First-principles data

Crystal	Symmetry	Method	Result
Hf3TaC4 (hafnium tantalum carbide)	No. 65	r2SCAN	zz component of the Ta electric-field-gradient tensor in its principal axis system -4.95 ×10²¹ V/m²; electric field gradient asymmetry η at the tantalum nucleus 0.98; absolute value of eQV_zz/h at the tantalum nucleus 379 MHz; position of the highest-frequency peak in the tantalum NQR spectrum 72.9 MHz
CaMgPt2Si2 (calcium magnesium platinum silicide)	No. 164	r2SCAN	zz component of the Ca electric-field-gradient tensor in its principal axis system -0.97 ×10²¹ V/m²; electric field gradient asymmetry η at the calcium nucleus 0.00; absolute value of eQV_zz/h at the calcium nucleus 0.958 MHz; position of the highest-frequency peak in the calcium NQR spectrum 0.205 MHz; zz component of the Mg electric-field-gradient tensor in its principal axis system 0.80 ×10²¹ V/m²; electric field gradient asymmetry η at the magnesium nucleus 0.00